the reaction Ni(EtCp)2* → Ni(cyclo[C(CHCH3)CHCHCHCH])(EtCp)* + H* on Al/Ni-terminated NiAl(110) precovered with 21.9 Ni per nm², 1.64 nm² cell / harmonic transition-state theory on RPBE//rev-vdW-DF2 (remark: the program warned about an electronic state; may be too fast, as any rise to the separated fragments isn't counted) / log10 of the forward rate constant in s⁻¹ (200 °C): 5.7 / log10 of the forward rate constant in s⁻¹ (300 °C): 7.0 / log10 of the forward rate constant in s⁻¹ (400 °C): 7.8 / log10 of the reaction probability per collision from the gas (300 °C): -7.6
bare α-quartz SiO2(0001), closed by siloxane bridges, reaction GaMe3 → GaMe2* + Me* (dissociative adsorption), 1.44 nm² cell / transition-state theory on r2SCAN+rVV10 (remark: this method missed its lab check on barriers; may be largely strain) / log10 of the rate of crossing the barrier in s⁻¹ (from the gas at 1 Torr, per free site, 100 °C): -36.4 / log10 of the rate of crossing the barrier in s⁻¹ (from the gas at 1 Torr, per free site, 200 °C): -29.0 / log10 of the rate of crossing the barrier in s⁻¹ (from the gas at 1 Torr, per free site, 300 °C): -24.2 / log10 of the rate of crossing the barrier in s⁻¹ (from the gas at 1 Torr, per free site, 400 °C): -20.8 / log10 of the rate constant of crossing the barrier in s⁻¹ (from the adsorbed state, 100 °C): -29.7 / log10 of the rate constant of crossing the barrier in s⁻¹ (from the adsorbed state, 200 °C): -21.2
NH₂/NH-terminated β-Si₃N₄(0001) (6.0 NH₂/nm², 6.0 NH/nm²), etch step (*N)SiF3 + H(g) → *N• + SiHF3(g) (H• breaking the last Si-N back bond, from the Si side; once the site has reacted with 2 HF), 1.50 nm² cell / rev-vdW-DF2//r2SCAN+rVV10 (remark: not checked against measurements) / adsorption energy before reaction (negative if bound): -0.15 eV / reaction energy (from the separated reactants to the separated products): 0.43 eV / reaction energy (from the separated reactants to the adsorbed products, before desorption): 0.12 eV / desorption energy of the gaseous product: 0.31 eV
H-terminated 4H-SiC(0001̄) (one H per top C) with 12.2 H per nm² replaced by Cl, removal of one surface atom as SiCl4(g), 0.98 nm² cell / rev-vdW-DF2//r2SCAN+rVV10 (remark: not checked against measurements; a rebuilt layer, which a real surface needn't reach; an upper bound; on the hexagonally stacked one of this polytype's two terraces) / removal energy (at the easiest site found, with any ligands taken from the surface): 5.60 eV
a free-standing (011) film of 12 cation layers cut from antipolar orthorhombic (Pbca) Hf0.5Zr0.5O2, indexed on a 10.0 × 5.2 × 5.1 Å cell, Hf and Zr in alternate planes, bare / r2SCAN+rVV10 (remark: not checked against measurements) / spacing between cation layers 1 and 2 (counted from the face with the higher vacuum level): 1.624 Å / spacing between cation layers 2 and 3 (counted from the face with the higher vacuum level): 1.889 Å / spacing between cation layers 3 and 4 (counted from the face with the higher vacuum level): 1.821 Å / spacing between cation layers 4 and 5 (counted from the face with the higher vacuum level): 1.821 Å / spacing between cation layers 5 and 6 (counted from the face with the higher vacuum level): 1.814 Å / spacing between cation layers 6 and 7 (counted from the face with the higher vacuum level): 1.823 Å
Al₇BN₈ [Cm], Co-on-B substitution, an ordered alloy / HSE06 (remark: this method missed its lab check) / highest stable charge: 1 e
one carbon atom on free-standing monolayer hexagonal BN with a four-atom pore made by removing one B and its three neighbours / HSE06-D3(BJ) on r2SCAN+rVV10 geometries (remark: barely checked against measurements) / binding energy (at its deepest site, against the free atom, positive if bound): 6.12 eV / energy relative to an adatom on the pristine sheet (at its deepest site): -5.12 eV
bare (101̄0) face of GaN, surface Ga atom (bonded to 3 N, and to F of the adsorbate; 0.1 Å above the adsorbate-free surface's top heavy atom) beside reacted NF3 (split into N2 (with N from the slab, on Ga) and 3 × F (on Ga)), coverage 1.01 per nm² / HSE06 ΔSCF on r2SCAN+rVV10 geometries (remark: its lab check passed, but had no case like this; other products may be lower) / core-level Ga 2p3/2 binding-energy shift (relative to the substrate's own line): -0.23 eV
Si atom occupying an Zr site in amorphous Ni₅₀Zr₅₀, mean over sites / r²SCAN (remark: this method missed its lab check; a learned potential made the glass; some hops differ from the host atom's; only 1 site gave a value; sites were chosen for an easy hop of the host's atom) / activation energy of the vacancy hop relative to Zr's own (barrier difference less binding): 0.44 eV
Ge(100)-p(2×2) (clean, buckled dimers), Cl atom (bonded to Ti; one of 3 alike) of intact adsorbed TiCl4, coverage 0.78 per nm² / r2SCAN+rVV10 / bond length Cl-Ti: 2.29 Å / height above the adsorbate-free surface's top heavy atom: 1.9 Å
interstitial O near the interface of nitrided SiO2 on Si(110), 1.9 Å into the Si from interface 1, bonded to 2 Si at charge 0 / r²SCAN (remark: one site in one model; shallow levels aren't counted) / stable charge across the gap of Si: 0.00 e
amorphous In-Ga-Zn oxide (In:Ga:Zn = 1:3:6), O atom (bonded to 4 Zn; 3.30 Å from the defect) at interstitial H (charge -1; as a hydroxyl; nearest metals Zn at 2.6 Å, Zn at 2.6 Å, Zn at 2.6 Å, Ga at 2.7 Å and Zn at 2.7 Å) / HSE06 on r2SCAN geometries (remark: such values missed their lab check; a learned potential made the glass; metals trap two of the electrons, and in HSE06 such forms are almost never as stable as charge +1; includes a lasting rearrangement of the glass) / quadrupole coupling C_Q of ¹⁷O: -2.35 MHz
hydroxylated (010) surface of β-Ga₂O₃ with OH densities of 5.8 nm⁻² (terminal) and 5.8 nm⁻² (bridging), O atom (in C4H10GaO3; bonded to H and O; donating an H bond to O) of the adsorbed product of the step O-GaEt2* + O3 → O-GaEt(CH2CH2-OOOH)* (earlier: GaEt3 binds at O-H and loses Et as C2H6), coverage 0.73 per nm² / r2SCAN ΔSCF on r2SCAN+rVV10 geometries (remark: not checked against measurements; the product may have lower forms; less sure, as electrons probably drifted into a level that the hole pulls down) / core-level O 1s binding-energy shift (relative to O bonded to O in gaseous O3): -3.36 eV / final-state (screening) part of the O 1s shift (relative to O bonded to O in gaseous O3): -1.77 eV
gallium phosphide GaP, P monovacancy, net spin 1 μB at charge 0 and 0 μB at charge -1 / HSE06 (remark: one charge is never the lowest (negative U)) / mass-weighted displacement ΔQ between the charge states (0/-1): 5.10 amu^½ Å / largest displacement of an atom between the charge states (0/-1): 0.28 Å
tungsten carbide W₂C [P3̄1m], Cl interstitial, most stable site, Cl next to 8 C and 6 W, Cl taken from HCl with release of H2 / RPBE on rescaled r2SCAN geometries (remark: not checked against measurements) / solution energy (without zero-point energy): 6.70 eV / solution energy (with zero-point energy from r2SCAN): 6.70 eV
amorphous Ga-Zn oxide (Ga:Zn = 1:1), Ga atom (bonded to 4 O; 2.30 Å from the defect) at interstitial H (charge +1; as a hydroxyl; nearest metals Ga at 2.3 Å, Zn at 2.4 Å, Zn at 2.5 Å, Ga at 2.7 Å and Ga at 2.8 Å) / LAK on r2SCAN geometries (remark: such values missed their lab check; a learned potential made the glass; the sign means little, as η is near 1) / quadrupole coupling C_Q of ⁷¹Ga: 13.0 MHz
monoclinic (P21/c) ZrO2 with Ho on 18.8% of the cation sites and compensating vacancies on 4.69% of the O sites, stress-free, one quasi-random Zr26Ho6O61 cell / r2SCAN+rVV10 (remark: not checked against measurements) / Hill bulk modulus: 174 GPa / Hill shear modulus: 82 GPa
amorphous In-Ga-Zn-O (In:Ga:Zn = 2:1:3), O atom (bonded to 2 In and 2 Zn; 2.84 Å from the defect) at interstitial H (charge +1; as a hydroxyl; nearest metals In at 2.5 Å, Zn at 2.6 Å, In at 2.6 Å, Zn at 2.7 Å and Zn at 2.8 Å) / r²SCAN (remark: such values missed their lab check; a learned potential made the glass) / quadrupole coupling C_Q of ¹⁷O: -3.48 MHz / field-gradient asymmetry η: 0.28
aluminum nitride AlN, Ru-on-Al substitution, charge -1, spin 1, about C3v symmetry, nucleus: Ru with 4 N at 2.11 to 2.13 Å, part of the defect and with the most spin / r2SCAN on HSE06 geometries (remark: not checked against measurements; the ground state is unsure) / quadrupole coupling eQVzz/h of ¹⁰¹Ru: 185 MHz
gaseous Zn(iBu), name: isobutylzinc / binary-encounter-Bethe (BEB) theory on Hartree-Fock orbitals with an ωB97M-V threshold (remark: this method missed its lab check) / peak total electron-impact ionization cross section: 14.1 Å²
bare Mo(110), band of the antisymmetric stretch of H bonded to Mo and Si (mixed with the symmetric stretch of H bonded to Mo and Si; the lower in wavenumber of 2 such; one mode per cell) at the reacting site before the step SiH2Cl* → SiH2* + Cl* (earlier: SiH2Cl2 dissociates at its bond to Cl), 1.1 nm² cell / r2SCAN+rVV10 / share of the named motion in the band: 70 %
Si dangling bond (backed by one Ge, one O and one Si) with added NH2 near the interface of HfO2/SiO2 on Si0.5Ge0.5(001) strained to Si, 0.6 Å into the Si0.5Ge0.5 from interface 1, the upper (001) face of Si0.5Ge0.5 against SiO2 / r²SCAN (remark: one site in one model; shallow levels aren't counted; a lower structure may be missing) / stable charge across the gap of Si0.5Ge0.5: 0.00 e
originally adsorbate-free Si(111) in the (2×2) adatom/rest-atom reconstruction, with 2.6 F nm⁻² added by adsorption, reaction HF(g) → F(surface) + 1/2 H2(g), 1.53 nm² cell / RPBE//r2SCAN+rVV10 (remark: r2SCAN+rVV10 missed its lab check on metals; a rebuilt layer, which a real surface needn't reach) / mean reaction energy (from zero up to this coverage): -1.76 eV
wurtzite AlN with Fe on 8.33% of the cation sites, stress-free, one quasi-random Al44Fe4N48 cell, uniform polarization reversal through the layered hexagonal structure / LDA (remark: not checked against measurements; an electronic state is unsure) / switching barrier: 162.1 meV per formula unit / energy of the reversed state relative to the start, with the dopants left in place: 0.0 meV per formula unit
initially bare tetragonal SrTiO3(001), TiO2-ended, after replacing 2.5 O per nm² by S, reaction O(surface) + 1/2 S2(g) → S(surface) + 1/2 O2(g), 1.21 nm² cell / rev-vdW-DF2//r2SCAN+rVV10 (remark: not checked against measurements; a rebuilt layer, which a real surface needn't reach) / mean reaction energy (from zero up to this coverage): 1.41 eV
adsorbed CHOH on Me-amd-precovered (2.5 nm⁻²) Ir(111), 1.61 nm² cell, Me-amd: N,N'-dimethylacetamidinate / optB88-vdW//rev-vdW-DF2 (remark: the same calculation in rev-vdW-DF2 missed its lab check on clean surfaces; the clean surface's cell may differ in width) / change in adsorption energy from the clean surface (positive if weaker): 0.19 eV
SiH₃Cl* scission to SiH₃* + Cl* on Si-terminated PtSi (011) (axis convention b < a < c) precovered by 15.8 Si nm⁻², 1.58 nm² cell / optB88-vdW//rev-vdW-DF2 (remark: the same calculation in rev-vdW-DF2 missed its lab check on clean surfaces' barriers; the surface itself rearranges; the layer rearranges into a lower form than its reference; the search may have missed a lower arrangement of the layer) / reverse activation barrier from the separately adsorbed products: 2.03 eV
amorphous In-Zn oxide (In:Zn = 2:1), In atom (bonded to 5 O; 2.51 Å from the defect) at an O vacancy (charge +2; the missing O was bonded to 3 In and 1 Zn; nearest metals Zn at 2.1 Å, In at 2.4 Å, In at 2.5 Å, In at 3.0 Å and Zn at 3.7 Å) / LAK on r2SCAN geometries (remark: such values missed their lab check, which had only other elements; a learned potential made the glass; includes a lasting rearrangement of the glass) / quadrupole coupling C_Q of ¹¹⁵In: -385 MHz
bixbyite In₂O₃, H–N defect pair (Hᵢ–N_O), net spin 1 μB at charge +3 and 0 μB at charge +2, in a metastable form at charge +3 / DD-r2SCAN (remark: it has rearranged away from the named sites; one charge is never the lowest (negative U); the pair isn't bound at some charges) / mass-weighted displacement ΔQ between the charge states (+3/+2): 4.28 amu^½ Å / largest displacement of an atom between the charge states (+3/+2): 0.69 Å
magnesium oxide MgO, B-on-O substitution, neutral, 3 unpaired electrons / PBEsol (partly with r2SCAN force constants) + T-matrix and Boltzmann transport (remark: the same calculation in r2SCAN missed its lab check; leaves out scattering by the defect's spin or reorientation) / threshold defect concentration (lowering the lattice thermal conductivity at 300 K by 10%): 5.7e+19 cm⁻³
pristine (001) facet of C54-type TiSi₂, N atom (in C9H17N2Zr; bonded to 2 C and Zr) of reacted ZrCp(NMe2)3 (split into C9H17N2Zr (on Si and Ti) and C2H6N (on Ti)), coverage 0.64 per nm² / r2SCAN ΔSCF on r2SCAN+rVV10 geometries (remark: its lab check passed, but had no case like this; the thin slab distorts; the surface is metastable, as it has a lower form; other products may be lower) / core-level N 1s binding energy (from the Fermi level, calibrated to one measured line): 397.83 eV
initially bare Al(111), then modified (added Br: 7.3 per nm²), recoil ejection of AlBr2 from the surface, kick along the outward normal to the group AlBr2 as a whole, which has 2 Al-Br bonds to the surface and whose Al lies 1.27 Å below the highest atom, 0.83 nm² cell at 0 K / PBEsol on r2SCAN geometries (remark: the same calculation in r2SCAN missed its lab check on differences between elements' cohesive energies) / frozen-atom removal energy (to take neutral AlBr2 far away with every atom frozen): 3.19 eV